Computed values

Sr₂GeSe₄ (P2₁, No. 4) was studied in r2SCAN+rVV10, where its formation energy equals -1.5 eV atom⁻¹.
CaZnTi₂O₆ (R3, No. 146) was studied in DD-r2SCANH with spin-orbit coupling, where its excess of the smallest direct bandgap over the fundamental bandgap at the DD-r2SCANH level equals 0.07 eV.
Within r2SCAN, of the electrons alone, at long wavelengths, ScB₃O₆ (Ibam, No. 72) is found to have a birefringence of 0.017 and a refraction index of 1.847.
YPd (Cmcm, No. 63) was studied in r2SCAN meta-GGA, where its mean atomic volume equals 22 Å^3/atom.
delafossite LaCuO₂ (R3̄m, No. 166) (temperature: 300) was studied in DFT (PBEsol), where its largest eigenvalue of the κ_l tensor at room temperature (Peierls–Boltzmann equation, DFT-PBEsol) equals 17.22 W m-1 K-1, its lattice thermal conductivity along the least conductive direction at room temperature (BTE, PBEsol) equals 11.15 W m-1 K-1, its PBEsol-BTE phonon thermal conductivity anisotropy factor (maximum/minimum) at room temperature equals 1.54, its PBEsol-BTE mean phonon thermal conductivity at room temperature neglecting phonon-isotope scattering equals 13.22 W m-1 K-1, its average phonon linewidth-to-frequency ratio at room temperature from the Boltzmann transport equation with PBEsol equals 2.8 % and its mean free path at which the normalised cumulative κ_ph reaches 0.5 at room temperature in PBEsol BTE calculations equals 126.5 nm.
GeP₂ (P4̄2₁m, No. 113) was studied in r2SCAN+rVV10, where its hole effective mass in the heaviest direction equals 0.69 m₀, its VB1–VB2 splitting at the VBM equals 0.14 eV, its minimum CB to CB+1 separation ΔE_min around the CBM equals 0.92 eV, its minimum VB1–VB2 splitting over states near the VBM equals 0.00 eV and its limited electron DOS mass equals 0.78 m₀.
Within r2SCAN meta-GGA, Cs2PtS2 (Immm) is found to have a mean atomic volume of 29 Å^3/atom.
Experimentally, HfO2 (phase not stated) has a density of 10.2 g/cm³ and a cohesive energy of 7.815 eV per atom (heats of formation). HfO₂ (P4₂/nmc, No. 137) was studied in r2SCAN meta-GGA, where its crystallographic density D_x equals 10.50 g/cm^3, its decomposition energy (negative if stable) equals 48 meV per atom and its crystal binding energy relative to isolated atoms equals 7.77 eV atom⁻¹.
LiTiIr₂ (Fm3̄m, No. 225) was studied in r2SCAN meta-GGA, where its formation energy equals -0.7 eV atom⁻¹.
Within HSE06 hybrid DFT, CsCuSeO₃ (P2₁/m, No. 11) is found to have a calculated band gap of 4.1 eV.
shandite-type Ni₃Sn₂S₂ was studied in r2SCAN meta-GGA, where its spin polarization of the current (negative for minority spin) equals 0.0 %.
Within r2SCAN meta-GGA, LiCo₂Ru₂P₁₂ (C2/m, No. 12) is found to have a total magnetic moment per atom of 0.0 μ_B/atom.
Within r2SCAN meta-GGA, CsCuHF₅ (Ama2, No. 40) is found to have a highest Γ-point phonon frequency without LO–TO splitting of 3145 1/cm.
ReAlSi (Fmm2, No. 42) was studied in r2SCAN meta-GGA, where its m_e* equals 0.50 m₀.
Within r2SCAN+rVV10, H₃PO₂ (Cmc2₁, No. 36) is found to have a calculated lowest direct bandgap of 5.66 eV.
Within G0W0 from r2SCAN, Ba3ONBr (P3m1) (start: r²SCAN) is found to have a minimum over k of E_c(k) − E_v(k) in r2SCAN-based G0W0 of 2.23 eV and a G₀W₀/r²SCAN gap difference E_g(direct) − E_g(fundamental) of 0.00 eV.
Within r2SCAN meta-GGA, BiPaO₄ (P4/mmm, No. 123) is found to have a low-frequency dielectric constant of 50.
Within r2SCAN meta-GGA, Ba4Hg2P (P4/mmm) is found to have a formation energy of -0.7 eV atom⁻¹.
Within optB86b-vdW, Al₂SbAs (R3m, No. 160) is found to have a total magnetic moment per atom of 0.0 μ_B/atom.
Within r2SCAN+rVV10, NaTlB₂S₆ (P1, No. 1) is found to have a Debye velocity v_D of 2.03 km s⁻¹, a maximum sound velocity over all directions of 5.58 km s⁻¹, a slowest speed of sound in any crystal direction of 1.26 km s⁻¹, a polycrystalline acoustic impedance of 12.7 MRayl and a Cahill minimum thermal conductivity κ_min at room temperature of 0.53 W m-1 K-1.
Li₂SiO₃ (Cmc2₁, No. 36) was studied in r2SCAN+rVV10, where its hydrostatic piezoelectric coefficient d_h equals 2.1 pC/N, its minimum principal piezoelectric strain coefficient for a field along the polar axis equals -4.7 pC/N, its maximum shear piezoelectric coefficient equals 12.1 pC/N and its maximum thickness-shear mode (TSM) coupling k² equals 11.6 %.
Within the Wannier-Mott model (on r2SCAN's masses and permittivity), alpha-Li₃N is found to have an effective Bohr radius of the Mott-Wannier exciton of 11.0 Å and a Wannier-Mott exciton binding energy of 0.128 eV.
Within r2SCAN meta-GGA, Nb₄NiGe (P4/mcc, No. 124) is found to have a total magnetic moment per atom of 0.0 μ_B/atom.
Within r2SCAN meta-GGA, LaLuSc4Ru2 (Cm) is found to have a mean atomic volume of 23 Å^3/atom.
GeAsH (R3m, No. 160) was studied in DFT (PBEsol), where its crystallographic density D_x equals 3.59 g/cm^3.
Within HSE06 hybrid DFT, Li2AuI3 (P-421m) is found to have a calculated lowest direct bandgap of 3.50 eV and a calculated band gap in the presence of spin-orbit coupling of 3.24 eV.
When AsS (realgar, P21/c) is measured, the band gap is 2.5 eV. Within r2SCAN+rVV10, AsS (Ccc2) is found to have a calculated band gap of 0.8 eV.
Within r2SCAN+rVV10, from the Fermi surface, PdGa₅ (I4/mcm, No. 140) is found to have a mean plasma frequency of 5.11 eV.
LuMnFe₂Be₂ (Cmmm, No. 65) was studied in r2SCAN meta-GGA, where its maximum on-site magnetic moment equals 3.09 μB, its magnetisation μ_0M equals 1.01 T, its unsigned degree of spin polarisation at E_F equals 40 % and its energy of the lowest non-ferromagnetic order relative to the ferromagnetic state equals 52 meV per magnetic atom.
Ba₄Pb₃O₁₀ (Cmce, No. 64) was studied in HSE06 hybrid DFT, where its calculated band gap equals 1.0 eV.
BiSbCl4 (P1) was studied in HSE06 hybrid DFT, where its calculated band gap equals 2.0 eV.
Within DFT (PBEsol), BaIr₂P₂ (I4/mmm, No. 139) is found to have a minimum eigenvalue of the electron-phonon resistivity tensor ρ_e-ph at room temperature of 34.58 μΩ cm, a maximum-to-minimum directional resistivity ratio of 1.05, a resistivity due to phonon scattering at 77 K, calculated with Ziman's formula of 5.95 μΩ cm, a relative temperature coefficient of the electron-phonon resistivity, d(ln ρ)/dT, at room temperature of 0.37 % per K, a Drude relaxation time at room temperature of 7.2 fs and a ħω_p (PBEsol) of 4.36 eV.